First-principles data

Within PBE+D3(BJ), ZrNBr [Pmmn] (+1.6% biaxial strain in the (001) plane) is found to have an E$_{strained}$ − E$_{unstrained}$ of 6.241 meV atom⁻¹ and a mean in-plane stress σ$_{∥}$ (positive = tensile) of 2.953 GPa.